First-principles data

Compound  Space group  Case  Theory  Result
GeNF  P-3m1  (0001) surface  r²SCAN+rVV10  semilocal ionisation energy 10.47 eV; semilocal electron affinity 7.10 eV
GdAg₁₄Cd₆GaSn₆Te₁₄Se₁₄  P1  -  r²SCAN+rVV10  energy of formation -0.34 eV/atom